Crystal & Symmetry & Case & Functional & Result \\
\hline
ScAlN2 & P3m1 & +2% biaxial strain in the (11-20) plane & r2SCAN & strain-induced change in total energy 8.219 meV atom⁻¹; mean in-plane stress σ∥ (positive = tensile) 5.500 GPa \\
orthorhombic ordered In₀.₆Al₀.₄P₀.₈Sb₀.₂ & Imm2 & uniaxial strain ε = +1.6% along [100] & SevenNet-0 (machine-learned potential) & strain-induced change in total energy 1.436 meV atom⁻¹; σ (uniaxial, tension positive) 1.119 GPa \\